DFT results

Calculations on C12H14N4S2 (P-1) with r2SCAN+rVV10 yield a shear modulus of 5.4 GPa, a Young's modulus of 14.1 GPa, a Poisson ratio of 0.30, a density of 1.46 g/cm³, a hydrostatic bulk modulus of 10.9 GPa and a universal anisotropy index of 3.8.